Calculated properties

Formula  System  Functional  Remark  Transition level above valence band of In0.5Ga0.5As (+1/-1) [eV]
V_O–N complex near the Al2O3/cation-terminated In0.5Ga0.5As(001) interface  0.1 Å into In0.5Ga0.5As from interface 1 (cation-terminated top (001) face of In0.5Ga0.5As, in contact with Al2O3)  TASK  one site in one model; includes a wider rearrangement of the stack; the same calculation in HSE06 missed its lab check  0.38